First-principles data

compound & symmetry & system & theory & remark & result & experiment \\
\hline
Hf3Ti2Se9Te & P3m1 & neutral Hf vacancy (site 1 of 3), 45-atom cell, from the pure elements & mBEEF & doubtful: it includes the strain energy of another functional's geometry & defect formation enthalpy ΔH$_{f}$ 7.65 eV & - \\
WO$_{2}$ (tungsten dioxide) & Fm$\bar{3}$m & (110)-oriented surface, 6.9 Å thick & r2SCAN & - & E$_{vac}$ − E$_{F}$ 4.03 eV & WO2 (P21/c): work function = 4.95 eV \\
hafnium tantalum niobium carbide (Hf$_{3}$Ta$_{2}$NbC$_{6}$) & P3m1 & Sc dopant on a Hf site (site 2 of 3), sublattice concentration 1/9 & HSE06 & - & substitution energy E$_{sub}$ 0.58 eV & - \\
As2 Si1 Ti3 Zr3 & P$\bar{6}$2m & (10$\bar{1}$0)-oriented surface, 17.9 Å thick & r²SCAN+SOC & doubtful: it includes the strain energy of another functional's geometry & surface energy per unit area 1.96 J m-2 & - \\
rutile-type nickel fluoride & - & Cu dopant on a Ni site, sublattice concentration 1/8 & HSE06 & - & calculated HOMO-LUMO energy gap ΔE$_{HL}$ 3.892 eV; total magnetic moment per cell 1 Bohr magnetons; maximum site-projected spin moment 1.792 Bohr magnetons & - \\
Pd2 S3 Se1 & P2$_{1}$ & Te dopant on a Se site, sublattice concentration 1/4 & r2SCAN & - & density of states within about 0.4 eV of the Fermi energy 0.133 states/eV per atom & - \\
intermetallic Pt$_{3}$AgCu$_{8}$ & - & (001) thin film, approximately 13 Å thick, {111} in cubic notation & PBEsol & - & E$_{vac}$ − E$_{F}$ 4.98 eV & - \\
lanthanum rhodium selenide (La$_{3}$RhSe$_{2}$) & - & (001) thin film, ~9 Å thick, indexed on the ordered crystal's axes & r2SCAN & - & E$_{vac}$ − E$_{F}$ 2.70 eV & - \\
intermetallic Mg$_{3}$Ir$_{2}$PdIn$_{3}$ & P$\bar{6}$2m & - & r²SCAN+SOC & - & volume per atom 18.0 Å³/atom & - \\
titanium nickel silicide (TiNi$_{3}$Si$_{8}$) & R$\bar{3}$m & Co dopant on a Ni site (site 2 of 2), sublattice concentration 1/12 & LDA & doubtful: it includes the strain energy of another functional's geometry & substitution energy E$_{sub}$ -0.80 eV & - \\
intermetallic MnNi$_{2}$Al$_{3}$ & P4/mmm & - & HSE12 & - & density of states within about 0.2 eV of the Fermi energy 0.240 states/eV per atom; DOS spin polarization near E$_{F}$ 1.94 %; maximum site-projected spin moment 3.596 Bohr magnetons & - \\
magnesium iridium antimonide (Mg$_{2}$Ir$_{3}$Sb) & - & (10$\bar{1}$0) thin film, thickness t ≈ 8 Å (ordered-cell indices), Cd substitution at the outermost Mg sites & optB88-vdW & - & density of states within about 0.2 eV of the Fermi energy 0.630 states/eV per atom & - \\
Al2 Ca1 S2 Se2 & Cccm & neutral Al interstitial, periodic cell with 56 atoms & evGW0@r²SCAN & - & calculated max. energy gap near E$_{F}$ 2.173 eV; calculated HOMO-LUMO energy gap ΔE$_{HL}$ 1.968 eV & - \\
WSeS (tungsten sulfoselenide) & P$\bar{6}$m2 & Sb dopant on a S site, sublattice concentration 1/8 & r²SCAN+rVV10 & - & a-axis length 3.267 Å; unit-cell parameter c 12.87 Å; doped-site bond distance d$_{avg}$, averaged over the 3 nearest neighbours 2.740 Å; ΔV$_{atom}$/V$_{atom}$ 2.162 % & - \\
calcium gallium germanide (Ca$_{3}$Ga$_{2}$Ge$_{4}$) & C2/m & (010)-oriented surface, 8.2 Å thick & HISS & doubtful: the cells may differ in a second way, such as a distortion that only some of them made, so their differences needn't come from the stated change & density of states within about 0.2 eV of the Fermi energy 0.187 states/eV per atom & - \\
BaPbHgO2Br2 & Cm & - & r2SCAN & - & calculated E$_{g}$ 3.15 eV & - \\
Al1 S10 Te6 Zn15 & P1 & - & HSE06 & - & calculated max. energy gap near E$_{F}$ 1.714 eV; calculated HOMO-LUMO energy gap ΔE$_{HL}$ 0.000 eV & - \\
intermetallic MnAu$_{2}$Ga & Fm$\bar{3}$m & (110)-oriented surface, 6.7 Å thick & optPBE-vdW & - & E$_{vac}$ − E$_{F}$ 4.71 eV & - \\
yttrium scandium indium nitride (Y$_{3}$Sc$_{4}$InN$_{8}$) & R3m & neutral N vacancy (site 4 of 8), periodic cell with 48 atoms & r²SCAN+D3(BJ) & - & calculated max. energy gap near E$_{F}$ 0.854 eV; calculated HOMO-LUMO energy gap ΔE$_{HL}$ 0.000 eV & - \\
PtPd5 & C2/m & (010) surface, 4.1 Å film & r2SCAN & - & surface energy per unit area 1.82 J m-2 & - \\
hafnium nickel germanide (Hf$_{4}$NiGe) & I422 & neutral Hf on the Ni site, pure-element reservoirs, 24-atom supercell & HSE06 & doubtful: it includes the strain energy of another functional's geometry & defect formation enthalpy ΔH$_{f}$ 2.24 eV & - \\
Mn10Ge3Si3 & P-62m & neutral N interstitial, 32-atom cell & PBEsol & - & density of states within about 0.4 eV of the Fermi energy 0.856 states/eV per atom; DOS spin polarization near E$_{F}$ 1.45 %; total magnetic moment per cell 43.42 Bohr magnetons; maximum site-projected spin moment 2.698 Bohr magnetons & - \\
intermetallic Ta$_{5}$W$_{3}$ & R32 & - & r2SCAN & - & ρ$_{calc}$ 17.19 g/cm³; mean nearest-neighbor separation 2.669 Å; a-axis length 7.368 Å; unit-cell parameter c 8.979 Å; mean separation ⟨d⟩ between tungsten and its 12 closest neighbors 2.983 Å; mean separation ⟨d⟩ between tantalum and its 12 closest neighbors 2.956 Å & - \\
intermetallic PdAu$_{2}$Sn$_{4}$ & C2/m & - & r2SCAN & - & a-axis length 12.93 Å; b 4.206 Å; unit-cell parameter c 6.892 Å; ρ$_{calc}$ 10.04 g/cm³; mean nearest-neighbor separation 2.735 Å; conventional unit cell angle β 120.7 ° & - \\